{"formula": "Ba6PdAg5", "sg": "Cmmm", "xc": "MACE-MPA-0 (machine-learned potential)", "bulk modulus [GPa]": 21}